Simulation summary

Calculations on CoCrSn2 (space group P2/m, monoclinic) with MACE-MPA-0 (machine-learned potential) yield a lowest q = 0 optical phonon frequency ν_opt (minus sign if imaginary) of 38.90 cm^-1.
With RPBE, we obtain for ClCs2I (space group R-3m, rhombohedral) a lowest q = 0 optical phonon frequency ν_opt (minus sign if imaginary) of 33.36 cm^-1.
With DFT (LDA), we obtain for BGaP2 (space group R3m, rhombohedral) (+1% [0001] uniaxial strain) a lowest q = 0 optical phonon frequency ν_opt (minus sign if imaginary) of 123.3 cm^-1.
With MACE-MPA-0+D3(BJ) (machine-learned potential), we obtain for SSiZr (space group P4/nmm, tetragonal) ((001) plane strained biaxially by +1.2%) a lowest q = 0 optical phonon frequency ν_opt (minus sign if imaginary) of 143.3 cm^-1.
Calculations on C6Ta4VW (space group P3m1, trigonal) with PET-OMAD-S (machine-learned potential) yield a lowest q = 0 optical phonon frequency ν_opt (minus sign if imaginary) of 66.29 cm^-1.
With SevenNet-0 (machine-learned potential), we obtain for AgLiO (space group P-42m, tetragonal) a lowest q = 0 optical phonon frequency ν_opt (minus sign if imaginary) of 28.27 cm^-1.
Calculations on Hf3N7WZr3 (space group I4mm, tetragonal) with PET-OMAD-S (machine-learned potential) yield a lowest q = 0 optical phonon frequency ν_opt (minus sign if imaginary) of 44.67 cm^-1.
Calculations on Ga2NP (space group P3m1, trigonal) with DFT-PBE yield a lowest q = 0 optical phonon frequency ν_opt (minus sign if imaginary) of 91.37 cm^-1.
Calculations on NiPdZn2 (space group Pmmm, orthorhombic) (+2.4% [100]/[001] shear strain) with DFT-PBE yield a lowest q = 0 optical phonon frequency ν_opt (minus sign if imaginary) of 124.2 cm^-1.
Calculations on zinc-blende CdSe (space group F-43m) (+3% uniaxial strain along [001], other dimensions held) with vdW-DF-C09 yield a lowest q = 0 optical phonon frequency ν_opt (minus sign if imaginary) of 164.5 cm^-1.
With PET-OMAD-S (machine-learned potential), we obtain for C2Nb6P5W (space group P3m1, trigonal) a lowest q = 0 optical phonon frequency ν_opt (minus sign if imaginary) of 61.77 cm^-1.
With PET-MAD-S 1.6 (machine-learned potential), we obtain for In2BN2As (space group Imm2) a lowest q = 0 optical phonon frequency ν_opt (minus sign if imaginary) of 102.2 cm^-1.
Calculations on MgO2Zn (space group R-3m, rhombohedral) with DFT (LDA) yield a lowest q = 0 optical phonon frequency ν_opt (minus sign if imaginary) of 173.0 cm^-1, an average electronic part of the relative permittivity of 3.916, a n_∞ (orientational average) of 1.979 and a double refraction (n_e − n_o) of -0.019.
With SevenNet-l3i5 (machine-learned potential), we obtain for CoPdPtZn (space group Pmm2, orthorhombic) a lowest q = 0 optical phonon frequency ν_opt (minus sign if imaginary) of 60.73 cm^-1.
With DFT-PBEsol, we obtain for Al2PAs (space group P3m1) (-0.8% uniaxial strain along [0001]) a lowest q = 0 optical phonon frequency ν_opt (minus sign if imaginary) of 81.09 cm^-1 and an average electronic part of the relative permittivity of 8.944.
Calculations on GaInN2 (space group P3m1, trigonal) (-1% [11-20] uniaxial strain) with MACE-MPA-0 (machine-learned potential) yield a lowest q = 0 optical phonon frequency ν_opt (minus sign if imaginary) of 100.2 cm^-1.
With EAM (force field), we obtain for Fe9NiPd2 (space group P4/mmm, tetragonal) (remark: doubtful: it relaxed to a cell whose proportions differ from the given one's by over 8%) a lowest q = 0 optical phonon frequency ν_opt (minus sign if imaginary) of 103.6 cm^-1.
With SevenNet-0 (machine-learned potential), we obtain for GeO8SiSn2 (space group I-4, tetragonal) a lowest q = 0 optical phonon frequency ν_opt (minus sign if imaginary) of 91.70 cm^-1.
Calculations on CCo2OSr (space group Fmmm, orthorhombic) with PET-OMat-S (machine-learned potential) (remark: doubtful: it relaxed to a cell whose proportions differ from the given one's by over 8%) yield a lowest q = 0 optical phonon frequency ν_opt (minus sign if imaginary) of -106.1 cm^-1.
With MACE-MPA-0 (machine-learned potential), we obtain for C2P3Zr5 (space group R-3m, rhombohedral) a lowest q = 0 optical phonon frequency ν_opt (minus sign if imaginary) of 88.78 cm^-1.
Calculations on WMoS2Se2 (space group P-6m2) (at 6 GPa) with PBE+D3(BJ) yield a lowest q = 0 optical phonon frequency ν_opt (minus sign if imaginary) of 47.90 cm^-1.
With DFT-r2SCAN, we obtain for AlInNSb (space group P3m1, trigonal) a lowest q = 0 optical phonon frequency ν_opt (minus sign if imaginary) of 65.55 cm^-1.
With DFT-PBEsol, we obtain for BaCl2 (space group Pnma) (-2.25% biaxial strain in the (100) plane, other dimensions held) a lowest q = 0 optical phonon frequency ν_opt (minus sign if imaginary) of 40.34 cm^-1, an average electronic part of the relative permittivity of 3.496 and a n_∞ (orientational average) of 1.870. Experimentally, unstrained BaCl2 (α, Pnma) has a refractive index of 1.73 (at 589 nm).
Calculations on C2GeSi (space group R3m, rhombohedral) with DFT-PBE yield a lowest q = 0 optical phonon frequency ν_opt (minus sign if imaginary) of 168.4 cm^-1.
Calculations on AsGa (space group P63mc, hexagonal) (fixed GaP cell) with DFT-PBE yield a lowest q = 0 optical phonon frequency ν_opt (minus sign if imaginary) of 36.63 cm^-1.
Calculations on Si5GeP8 (space group Pm) with DFT-PBE yield a lowest q = 0 optical phonon frequency ν_opt (minus sign if imaginary) of -151.7 cm^-1.
With SevenNet-l3i5 (machine-learned potential), we obtain for CdCl6K2Pb (space group P4/mmm, tetragonal) a lowest q = 0 optical phonon frequency ν_opt (minus sign if imaginary) of -49.81 cm^-1.
Calculations on CuMg5O6 (space group P2/m, monoclinic) with MACE-MPA-0 (machine-learned potential) yield a lowest q = 0 optical phonon frequency ν_opt (minus sign if imaginary) of 89.93 cm^-1.
With DFT-PBEsol, we obtain for N2NbTa (space group Imm2, orthorhombic) a lowest q = 0 optical phonon frequency ν_opt (minus sign if imaginary) of 194.7 cm^-1.
With DFT-PBE, we obtain for In3O6Sc (space group R3, rhombohedral) a lowest q = 0 optical phonon frequency ν_opt (minus sign if imaginary) of 124.2 cm^-1.
Calculations on AlAsBiIn (space group Pmm2, orthorhombic) with DFT-PBE yield a lowest q = 0 optical phonon frequency ν_opt (minus sign if imaginary) of 42.46 cm^-1.
With PET-MAD-S 1.6 (machine-learned potential), we obtain for AlPb2PS6 (space group Fm-3m) a lowest q = 0 optical phonon frequency ν_opt (minus sign if imaginary) of -165.3 cm^-1.